With PBEsol ΔSCF on r²SCAN+rVV10 geometries, we obtain for a surface Ir atom (bonded to O and 9 Ir, and to Sn of the adsorbate; 1.2 Å below the adsorbate-free surface's top heavy atom) beside intact adsorbed Sn(NMe2)4 on Ir(111), with a quarter layer of O in fcc hollows (2×2) (coverage 0.98 per nm²) (remark: its lab check passed, but had no case like this; partly dissociated, with a bond stretched by over 18%) a core-level Ir 4f7/2 binding energy (from the Fermi level, calibrated to one measured line) of 60.75 eV and a core-level Ir 4f7/2 binding-energy shift (relative to the substrate's own line) of -0.06 eV.